crystal  symmetry  functional  electrons per atom (filled shells, Pb 6s)  band centre from the valence band top (filled shells, Pb 6s) [eV]  electrons per atom (filled shells, Pb 6p)  electrons per atom (filled shells, S 3p)  band centre from the valence band top (filled shells, S 3p) [eV]
PbS (lead sulfide)  P6<sub>3</sub>mc  r2SCAN+rVV10  1.9  -7.60  1.5  4.7  -2.82